cubic CdSn in No. 221 (on the lattice of InSn) was studied in DFT-PBEsol, where its density of states within about 0.2 eV of the Fermi level equals 0.497 states/eV per atom and its mean Fermi velocity equals 11.94 10⁵ m/s.